First-principles data

We ran DFT-r2SCAN on a neutral Ni antisite on the Pt site (Ni_Pt) in Fe2CoPt2Ni3 (P4mm, tetragonal) (supercell size: 32 atoms, reference: pure elements) and found that its formation energy E_f is 0.2 eV.